With PBEsol, we obtain for L21 TaCo2Al (-1% biaxial strain parallel to (110)) an atomic volume of 12.6 Å^3/atom.
With PBEsol, we obtain for Co2 Fe5 Ni1 (R3m, rhombohedral) (+3.6% biaxial strain parallel to (0001)) a magnetic moment of 2.16 Bohr magnetons per atom.
Calculations on SbSe2 (C2/m) (+3% biaxial strain in the (001) plane, other dimensions held) with r2SCAN50 yield a calculated minimum vertical band gap of 3.434 eV.
Calculations on Ag1 C1 N1 O1 (P21/m, monoclinic) with GW (G0W0 from PBE) yield a calculated bandgap energy of 4.88 eV.